{"formula": "beta-tellurium monoiodide", "sg": "C2/m", "case": "2D sheet, 2 layers", "xc": "rVV10", "electron affinity [eV]": 5.11}
{"formula": "LaBiO2Se", "sg": "P21/m", "case": "(110) surface, 10.3 Å film", "xc": "DFT (PBEsol)", "electron affinity [eV]": 3.08}
{"formula": "Cs2NpBr6(111) slab", "sg": "Fm-3m", "case": "12.7 Å film", "xc": "HISS", "electron affinity [eV]": 3.57}
{"formula": "Cs2InCrI6", "sg": "Fm-3m", "case": "(110) surface, 12.5 Å film", "xc": "DFT (PBEsol)", "remark": "not the ground state", "electron affinity [eV]": 4.93}
{"formula": "YInGaN3", "case": "(100) surface slab, about 11 Å thick (on the ordered crystal's own axes), with P for the outermost N", "xc": "DFT (r2SCAN)", "electron affinity [eV]": 5.45}
{"formula": "YbAl2Si2", "sg": "P-3m1", "case": "(11-20) surface, 4.1 Å film", "xc": "DFT (PBEsol)", "electron affinity [eV]": 4.01}
{"formula": "GeC (germanium carbide)", "sg": "P2/m", "case": "2D sheet, 2 layers", "xc": "HSE06+D3(BJ)", "electron affinity [eV]": 4.26}
{"formula": "Pb2HgO2Cl2", "sg": "C2/m", "case": "sheet, 2 layers", "xc": "HSE03", "electron affinity [eV]": 3.14}
{"formula": "Pb4SnSSe4(100) slab", "sg": "I4/m", "case": "9.5 Å film", "xc": "N12-SX", "electron affinity [eV]": 3.17}
{"formula": "AgH3NBr", "sg": "P21/m", "case": "(010) surface, 14.8 Å film", "xc": "DFT (r2SCAN)", "electron affinity [eV]": 2.65}
{"formula": "Mg3Hf2TiN6(100) slab", "sg": "C2/m", "case": "19.8 Å film", "xc": "DFT (r2SCAN)", "electron affinity [eV]": 2.83}
{"formula": "Sr2PtH6(110) slab", "sg": "Cmce", "case": "5.1 Å film", "xc": "optB88-vdW", "electron affinity [eV]": 1.75}
{"formula": "YClBr2", "sg": "C2/m", "case": "2D sheet, 3 layers", "xc": "HSE06+D3(BJ)", "electron affinity [eV]": 3.14}
{"formula": "ordered Cd0.5Hg0.5Te(001) slab", "sg": "Pnma", "case": "18.0 Å film", "xc": "WC", "electron affinity [eV]": 4.00}
{"formula": "HgZn2S3(110) slab", "sg": "P21", "case": "7.6 Å film", "xc": "r2SCAN+D3(BJ)", "electron affinity [eV]": 4.03}
{"formula": "MgCu2Se2(11-20) slab", "sg": "R-3m", "case": "7.8 Å film", "xc": "PBEsol+D3", "electron affinity [eV]": 3.95}
{"formula": "Cu2GeS3", "sg": "Imm2", "case": "(010) surface, 22.1 Å film", "xc": "DFT (r2SCAN)", "electron affinity [eV]": 4.77}
{"formula": "CaRu2O6(11-20) slab", "sg": "P-31m", "case": "10.4 Å film", "xc": "DFT (LDA)", "electron affinity [eV]": 5.34}
{"formula": "SrCuNiF6(100) slab", "sg": "C2", "case": "5.4 Å film", "xc": "DFT (PBEsol)", "electron affinity [eV]": 5.92}
{"formula": "InAlS3", "sg": "C2/m", "case": "2D sheet, 2 layers", "xc": "rVV10", "electron affinity [eV]": 5.62}
{"formula": "Ba2SrSn2Sb4(010) slab", "sg": "C2/m", "case": "5.3 Å film", "xc": "r2SCAN+rVV10", "electron affinity [eV]": 3.11}
{"formula": "ThNiSi(110) slab", "sg": "I41md", "case": "4.3 Å film", "xc": "DFT (r2SCAN)", "electron affinity [eV]": 3.16}
{"formula": "WMoSe2Te2", "sg": "C2/m", "case": "2D sheet, 2 layers", "xc": "r2SCAN+D3(BJ)", "electron affinity [eV]": 3.44}
{"formula": "TlSe-type In0.5Ga0.5Se(100) slab", "case": "4.1 Å film", "xc": "HISS", "electron affinity [eV]": 5.44}